Calculated properties

r2SCAN meta-GGA predicts that In2Ga2P3As in Pm has a shortest P–X distance (X in the first shell) of 2.371 Å and a d_max from P to its first coordination shell of 2.561 Å.
HSE06 hybrid DFT gives BaSeP2O8 in C2/m a shortest P–X distance (X in the first shell) of 1.505 Å and a d_max from P to its first coordination shell of 1.556 Å.
r2SCAN meta-GGA predicts that KH2PO3Se in Cm has a shortest P–X distance (X in the first shell) of 1.527 Å and a d_max from P to its first coordination shell of 1.581 Å.